| Formula | System | Functional | Remark | Site-averaged electrostatic potential difference φ_2 − φ_1 (layers indexed bottom to top) [mV] | Site-averaged electrostatic potential difference φ_3 − φ_2 (layers indexed bottom to top) [mV] | Site-averaged electrostatic potential difference φ_4 − φ_3 (layers indexed bottom to top) [mV] | Site-averaged electrostatic potential difference φ_5 − φ_4 (layers indexed bottom to top) [mV] |
|---|---|---|---|---|---|---|---|
| a 5-layer stack of WSe2 in AbA CaC AbA CaC AcA stacking | sites lettered from the bottom, anions in capitals | rev-vdW-DF2 with spin-orbit coupling | not checked against measurements | 59.6 | -49.0 | 49.4 | -8.9 |